Hf2N2AtBr (space group C2/c) was studied in LAK (remark: doubtful: it includes the strain energy of another functional's geometry), where its ΔE_mix vs. Pmmn HfNAt and Pmmn HfNBr equals -8.191 meV per atom.